Computed values

crystal  space group  case  method  result
LiHfRhGe  F-43m  -  MACE-MPA-0 (machine-learned potential)  mean atomic volume 15.0 A^3/atom
trigonal hafnium tin vanadium sulfide (Hf2SnV2S10)  P-3m1  on the lattice of Hf2SnV2Se10  DFT (LDA)  density of states within about 0.4 eV of the Fermi energy 0.429 states/eV per atom; spin polarization ratio near the Fermi energy 79.87 %; maximum site-projected spin moment 1.185 μ_B
cubic SrCu3Ge4O12  Im-3  -  HSEsol  maximum site-projected spin moment 0.724 μ_B
hexagonal Sc-Fe compound ScFe5  P6/mmm  +4.5% shear strain between [1-100] and [11-20]  DFT (PBEsol)  magnetic moment 1.41 μB per atom